Simulation summary

At the LDA level, a neutral As vacancy in gray As (space group R-3m) (32-atom cell, from the pure elements) shows a defect formation energy of 1.6 eV.
According to GGA-PBEsol, NiSeS (space group P21/c) has an energy of formation of -0.3 eV/atom.
According to GGA-PBEsol, NiCoCaAs2 (space group #119) has a net moment of 0.2 μB/atom.
At the r²SCAN+D3(BJ) level, vulcanite copper monotelluride (space group #59) shows a density of states within about 0.4 eV of the Fermi level of 0.376 states/eV per atom.
According to GGA-PBE, the (010) Al5In surface (space group #12) (13.6 Å film) has a work function of 4.3 eV.
According to r²SCAN+rVV10, a neutral vacancy on the Ti sublattice in Al5CoMoTi (space group #123) (32-atom cell) has a density of states within about 0.4 eV of the Fermi level of 0.590 states/eV per atom.
According to GGA-PBE, a neutral H interstitial in HfTiO4 (space group I-4m2) (30-atom cell) (remark: doubtful) has a largest spin moment on one atom of 0.309 μB.
At the HSE06@PBE level, a (010) surface slab of ZnHgCdTe3 (about 9 Å thick ({100} on the underlying tetragonal axes)) shows an electron affinity of 3.8 eV.